{"formula": "wurtzite gallium nitride", "case": "Ga-on-N antisite defect, charge -1, spin 1/2, about Cs symmetry, nucleus: N with 4 Ga at 1.91 to 1.98 Å, 3.27 Å from the atom with the most spin", "xc": "PBEsol on HSE06 geometries", "isotropic ¹⁴N hfcc [MHz]": 9.62, "nitrogen-14 anisotropic hyperfine parameter (A∥ − a)/2 [MHz]": 1.65, "¹⁴N quadrupole coupling constant e²qQ/h [MHz]": -0.69, "Voronoi spin population of the atom [electrons]": 0.037}
{"formula": "beta-Si3N4", "sg": "P63/m", "case": "B on Si's site next to P on Si's site, charge -1, spin 1/2, about C1 symmetry, nucleus: N with 1 P at 1.72 Å and 2 Si at 1.74 to 1.75 Å, 1.72 Å from the atom with the most spin", "xc": "DD-PBE0 on HSE06 geometries", "remark": "this charge is never the stable one", "isotropic ¹⁴N hfcc [MHz]": 26.6, "nitrogen-14 anisotropic hyperfine parameter (A∥ − a)/2 [MHz]": 3.15, "¹⁴N quadrupole coupling constant e²qQ/h [MHz]": -3.21, "Voronoi spin population of the atom [electrons]": 0.075}